Simulation summary

With scalar-relativistic r²SCAN, we obtain for a pair of neutral Ar and Mo atoms in vacuum (lowest electronic state found, head-on collision, by centre-of-mass energy) (remark: not checked against measurements) a minimum interatomic separation R_min in a collision at 1000 eV of 0.557 angstrom and a minimum interatomic separation R_min in a collision at 3000 eV of 0.3809 angstrom. With scalar-relativistic Hartree-Fock, we obtain for a pair of neutral H and Nb atoms in vacuum (lowest electronic state found, head-on collision, by centre-of-mass energy) (remark: not checked against measurements) a minimum interatomic separation R_min in a collision at 1000 eV of 0.183 angstrom and a minimum interatomic separation R_min in a collision at 3000 eV of 0.0973 angstrom. With scalar-relativistic PBE0, we obtain for a pair of neutral N and Ag atoms in vacuum (lowest electronic state found, head-on collision, by centre-of-mass energy) (remark: not checked against measurements) a minimum interatomic separation R_min in a collision at 1 eV of 1.585 angstrom, a minimum interatomic separation R_min in a collision at 3 eV of 1.475 angstrom, a minimum interatomic separation R_min in a collision at 10 eV of 1.288 angstrom, a minimum interatomic separation R_min in a collision at 30 eV of 1.077 angstrom, a minimum interatomic separation R_min in a collision at 100 eV of 0.835 angstrom and a minimum interatomic separation R_min in a collision at 300 eV of 0.637 angstrom. With scalar-relativistic PBE0, we obtain for a pair of neutral K and Br atoms in vacuum (lowest electronic state found, head-on collision, by centre-of-mass energy) (remark: not checked against measurements) a minimum interatomic separation R_min in a collision at 1 eV of 1.971 angstrom, a minimum interatomic separation R_min in a collision at 3 eV of 1.879 angstrom, a minimum interatomic separation R_min in a collision at 10 eV of 1.675 angstrom, a minimum interatomic separation R_min in a collision at 30 eV of 1.387 angstrom, a minimum interatomic separation R_min in a collision at 100 eV of 1.061 angstrom and a minimum interatomic separation R_min in a collision at 300 eV of 0.788 angstrom. Calculations on an isolated pair of neutral In and Ta atoms (lowest electronic state found, head-on collision, by centre-of-mass energy) with scalar-relativistic r²SCAN (remark: not checked against measurements) yield a minimum interatomic separation R_min in a collision at 300 eV of 0.975 angstrom, a minimum interatomic separation R_min in a collision at 1000 eV of 0.734 angstrom and a minimum interatomic separation R_min in a collision at 3000 eV of 0.540 angstrom. Calculations on a pair of neutral S and Re atoms in vacuum (lowest electronic state found, head-on collision, by centre-of-mass energy) with scalar-relativistic LDA (remark: not checked against measurements; lacks spin-orbit coupling, which matters here) yield a minimum interatomic separation R_min in a collision at 1 eV of 1.596 angstrom, a minimum interatomic separation R_min in a collision at 3 eV of 1.551 angstrom, a minimum interatomic separation R_min in a collision at 10 eV of 1.443 angstrom, a minimum interatomic separation R_min in a collision at 30 eV of 1.278 angstrom and a minimum interatomic separation R_min in a collision at 100 eV of 1.039 angstrom. With scalar-relativistic r²SCAN, we obtain for a pair of neutral O and Ti atoms in vacuum (lowest electronic state found, head-on collision, by centre-of-mass energy) (remark: not checked against measurements; r2SCAN's free Ti atom has a configuration that isn't the lowest in CCSD(T)) a minimum interatomic separation R_min in a collision at 1 eV of 1.192 angstrom, a minimum interatomic separation R_min in a collision at 3 eV of 1.158 angstrom, a minimum interatomic separation R_min in a collision at 10 eV of 1.068 angstrom, a minimum interatomic separation R_min in a collision at 30 eV of 0.923 angstrom and a minimum interatomic separation R_min in a collision at 100 eV of 0.731 angstrom. With scalar-relativistic LDA, we obtain for a pair of neutral He and Cd atoms in vacuum (lowest electronic state found, head-on collision, by centre-of-mass energy) (remark: not checked against measurements) a minimum interatomic separation R_min in a collision at 1000 eV of 0.2782 angstrom and a minimum interatomic separation R_min in a collision at 3000 eV of 0.157 angstrom. With scalar-relativistic CCSD(T), we obtain for a pair of neutral Na and Pb atoms in vacuum (lowest electronic state found, head-on collision, by centre-of-mass energy) (remark: not checked against measurements) a minimum interatomic separation R_min in a collision at 300 eV of 0.792 angstrom, a minimum interatomic separation R_min in a collision at 1000 eV of 0.554 angstrom and a minimum interatomic separation R_min in a collision at 3000 eV of 0.381 angstrom. With scalar-relativistic r²SCAN, we obtain for a pair of neutral C and Pd atoms in vacuum (lowest electronic state found, head-on collision, by centre-of-mass energy) (remark: not checked against measurements) a minimum interatomic separation R_min in a collision at 1000 eV of 0.4085 angstrom and a minimum interatomic separation R_min in a collision at 3000 eV of 0.2636 angstrom. Calculations on an isolated pair of neutral Se and Ta atoms (lowest electronic state found, head-on collision, by centre-of-mass energy) with scalar-relativistic CCSD(T) (remark: not checked against measurements; lacks spin-orbit coupling, which matters here) yield a minimum interatomic separation R_min in a collision at 1 eV of 1.768 angstrom, a minimum interatomic separation R_min in a collision at 3 eV of 1.716 angstrom, a minimum interatomic separation R_min in a collision at 10 eV of 1.596 angstrom, a minimum interatomic separation R_min in a collision at 30 eV of 1.411 angstrom, a minimum interatomic separation R_min in a collision at 100 eV of 1.147 angstrom and a minimum interatomic separation R_min in a collision at 300 eV of 0.904 angstrom. With scalar-relativistic ωB97M-V, we obtain for a pair of neutral H and Ge atoms in vacuum (lowest electronic state found, head-on collision, by centre-of-mass energy) (remark: not checked against measurements) a minimum interatomic separation R_min in a collision at 1000 eV of 0.1648 angstrom and a minimum interatomic separation R_min in a collision at 3000 eV of 0.0843 angstrom. Calculations on a pair of neutral H and Y atoms in vacuum (lowest electronic state found, head-on collision, by centre-of-mass energy) with scalar-relativistic MP2 (remark: not checked against measurements) yield a minimum interatomic separation R_min in a collision at 1 eV of 1.273 angstrom, a minimum interatomic separation R_min in a collision at 3 eV of 1.177 angstrom, a minimum interatomic separation R_min in a collision at 10 eV of 0.981 angstrom, a minimum interatomic separation R_min in a collision at 30 eV of 0.755 angstrom, a minimum interatomic separation R_min in a collision at 100 eV of 0.518 angstrom and a minimum interatomic separation R_min in a collision at 300 eV of 0.3258 angstrom. With scalar-relativistic ωB97M-V, we obtain for a pair of neutral He and Rh atoms in vacuum (lowest electronic state found, head-on collision, by centre-of-mass energy) (remark: not checked against measurements) a minimum interatomic separation R_min in a collision at 1000 eV of 0.270 angstrom and a minimum interatomic separation R_min in a collision at 3000 eV of 0.1519 angstrom. Calculations on a pair of neutral Cr and Ag atoms in vacuum (lowest electronic state found, head-on collision, by centre-of-mass energy) with scalar-relativistic LDA (remark: not checked against measurements) yield a minimum interatomic separation R_min in a collision at 1000 eV of 0.602 angstrom and a minimum interatomic separation R_min in a collision at 3000 eV of 0.4207 angstrom. Calculations on a pair of neutral O and Hf atoms in vacuum (lowest electronic state found, head-on collision, by centre-of-mass energy) with scalar-relativistic LDA (remark: not checked against measurements; lacks spin-orbit coupling, which matters here) yield a minimum interatomic separation R_min in a collision at 1 eV of 1.268 angstrom, a minimum interatomic separation R_min in a collision at 3 eV of 1.243 angstrom, a minimum interatomic separation R_min in a collision at 10 eV of 1.172 angstrom, a minimum interatomic separation R_min in a collision at 30 eV of 1.047 angstrom and a minimum interatomic separation R_min in a collision at 100 eV of 0.855 angstrom. With scalar-relativistic CCSD(T), we obtain for a pair of neutral V and Bi atoms in vacuum (lowest electronic state found, head-on collision, by centre-of-mass energy) (remark: not checked against measurements; lacks spin-orbit coupling, which matters here) a minimum interatomic separation R_min in a collision at 1 eV of 2.033 angstrom, a minimum interatomic separation R_min in a collision at 3 eV of 1.924 angstrom, a minimum interatomic separation R_min in a collision at 10 eV of 1.720 angstrom, a minimum interatomic separation R_min in a collision at 100 eV of 1.175 angstrom and a minimum interatomic separation R_min in a collision at 300 eV of 0.902 angstrom. Calculations on an isolated pair of neutral He and Pb atoms (lowest electronic state found, head-on collision, by centre-of-mass energy) with scalar-relativistic ωB97M-V (remark: not checked against measurements) yield a minimum interatomic separation R_min in a collision at 300 eV of 0.4949 angstrom, a minimum interatomic separation R_min in a collision at 1000 eV of 0.3131 angstrom and a minimum interatomic separation R_min in a collision at 3000 eV of 0.1894 angstrom. Calculations on a pair of neutral Ne and W atoms in vacuum (lowest electronic state found, head-on collision, by centre-of-mass energy) with scalar-relativistic MP2 (remark: not checked against measurements) yield a minimum interatomic separation R_min in a collision at 1000 eV of 0.511 angstrom and a minimum interatomic separation R_min in a collision at 3000 eV of 0.3504 angstrom. Calculations on a pair of neutral S and V atoms in vacuum (lowest electronic state found, head-on collision, by centre-of-mass energy) with scalar-relativistic PBE0 (remark: not checked against measurements) yield a minimum interatomic separation R_min in a collision at 1 eV of 1.566 angstrom, a minimum interatomic separation R_min in a collision at 3 eV of 1.510 angstrom, a minimum interatomic separation R_min in a collision at 10 eV of 1.374 angstrom, a minimum interatomic separation R_min in a collision at 30 eV of 1.172 angstrom, a minimum interatomic separation R_min in a collision at 100 eV of 0.915 angstrom and a minimum interatomic separation R_min in a collision at 300 eV of 0.696 angstrom. With scalar-relativistic r²SCAN, we obtain for an isolated pair of neutral Sb and Xe atoms (lowest electronic state found, head-on collision, by centre-of-mass energy) (remark: not checked against measurements) a minimum interatomic separation R_min in a collision at 1 eV of 2.896 angstrom, a minimum interatomic separation R_min in a collision at 3 eV of 2.368 angstrom, a minimum interatomic separation R_min in a collision at 10 eV of 1.982 angstrom, a minimum interatomic separation R_min in a collision at 30 eV of 1.659 angstrom, a minimum interatomic separation R_min in a collision at 100 eV of 1.307 angstrom and a minimum interatomic separation R_min in a collision at 300 eV of 1.020 angstrom. With scalar-relativistic CCSD(T), we obtain for a pair of neutral Hf and Au atoms in vacuum (lowest electronic state found, head-on collision, by centre-of-mass energy) (remark: not checked against measurements) a minimum interatomic separation R_min in a collision at 300 eV of 0.998 angstrom. Calculations on a pair of neutral Ge and Br atoms in vacuum (lowest electronic state found, head-on collision, by centre-of-mass energy) with scalar-relativistic LDA (remark: not checked against measurements) yield a minimum interatomic separation R_min in a collision at 1 eV of 1.711 angstrom, a minimum interatomic separation R_min in a collision at 3 eV of 1.651 angstrom, a minimum interatomic separation R_min in a collision at 10 eV of 1.511 angstrom, a minimum interatomic separation R_min in a collision at 30 eV of 1.312 angstrom, a minimum interatomic separation R_min in a collision at 100 eV of 1.045 angstrom and a minimum interatomic separation R_min in a collision at 300 eV of 0.814 angstrom. With scalar-relativistic MP2, we obtain for a pair of neutral As and Mo atoms in vacuum (lowest electronic state found, head-on collision, by centre-of-mass energy) (remark: not checked against measurements) a minimum interatomic separation R_min in a collision at 1 eV of 1.800 angstrom, a minimum interatomic separation R_min in a collision at 3 eV of 1.718 angstrom, a minimum interatomic separation R_min in a collision at 10 eV of 1.572 angstrom, a minimum interatomic separation R_min in a collision at 30 eV of 1.374 angstrom, a minimum interatomic separation R_min in a collision at 300 eV of 0.858 angstrom and a minimum interatomic separation R_min in a collision at 1000 eV of 0.621 angstrom.